| compound | symmetry | system | functional | remark | ∫(ρ↑ − ρ↓) dV over the atom's Voronoi cell [electrons] |
|---|---|---|---|---|---|
| 4H-SiC | - | pair made of P incorporated on the Si sublattice and interstitial F, 4H polytype, charge +1, spin 1/2, on the quasi-cubic site of Si, about C1 symmetry, nucleus: C with 1 P at 1.80 Å and 3 Si at 1.89 to 1.93 Å, 2.65 Å from the atom with the most spin | r2SCAN on HSE06 geometries | this charge is never the stable one | 0.024 |
| monoclinic HfO2 | P21/c | Ba on Hf's site next to Nb on Hf's site, charge 0, spin 1/2, about C1 symmetry, nucleus: Hf with 7 O at 2.03 to 2.22 Å, 2.17 Å from the atom with the most spin | PBEsol on HSE06 geometries | this charge is never the stable one | -0.005 |